## pristine Ir(111), surface Ir atom (bonded to 9 Ir, and to S of the adsorbate; 0.1 Å above the adsorbate-free surface's top heavy atom) beside intact adsorbed EtSH, coverage 0.98 per nm²
RPBE ΔSCF on r2SCAN+rVV10 geometries results
remark: its lab check passed, but had no case like this
Ir 4f7/2 binding energy (referenced to the Fermi level, calibrated to one measured line): 60.68 eV
Ir 4f7/2 binding energy shift relative to the substrate peak: -0.13 eV